Computed values

crystal; symmetry; functional; theoretical density [g/cm³]; formation energy ΔE_cp relative to the most competing phases [meV/atom]; cohesive energy [eV per atom]
Cr5VS8; F-43m; r²SCAN; 3.68; 49; 4.30